First-principles data

Sn2CGe (P3m1), Sb substituting for Ge, 1 in 9
functional: PW91
density of electronic states g(E) within roughly 0.4 eV on either side of the Fermi level: 0.259 states/eV per atom